According to LAK, a neutral Na-on-As antisite (next to 4 Li and 2 Na) in Cs2NaLi3As2 (Pm) (32-atom cell, from the pure elements) (remark: doubtful: it includes the strain energy of another functional's geometry) has a defect formation energy of 4.08 eV. At the PBEsol level, a neutral vacant Ga site (Va_{Ga}) in GaCsBr4 (Pnma) (24-atom supercell, referenced to the pure elements) shows a defect formation energy of 4.79 eV. According to HSE06, a neutral Co vacancy (site 2 of 5) in Co5NiAg2 (Cm) (24-atom cell, from the pure elements) (remark: doubtful: it includes the strain energy of another functional's geometry) has a defect formation energy of 0.56 eV. At the OFR2 level, a neutral vacant Co site (Va_{Co}) (15-fold site) in Co5Si3 (P6_3/mcm) (Co-rich environment, 32 atoms per supercell) (remark: doubtful: it includes the strain energy of another functional's geometry) shows a defect formation energy of 0.41 eV. According to PBEsol, a neutral P interstitial in BaGaP2O8 (C2/m) (36-atom cell, from the pure elements) has a defect formation energy of -4.53 eV. According to SevenNet-0 (machine-learned potential), neutral Zn on the Ag site (Zn_{Ag}) (14-fold site) in Zn4Ag8Sc (C2/m) (26-atom supercell, referenced to the pure elements) has a defect formation energy of -0.07 eV. At the TM level, a neutral vacant Sr site (Va_{Sr}) in tetragonal NbSrO3 (40-atom supercell, referenced to the pure elements) (remark: doubtful: it includes the strain energy of another functional's geometry) shows a defect formation energy of 2.30 eV. At the r²SCAN+D3(BJ) level, a neutral vacant In site (Va_{In}) (site 1 of 5) in GaIn5PSb5 (Cm) (36-atom supercell, referenced to the pure elements) (remark: doubtful) shows a defect formation energy of 2.50 eV.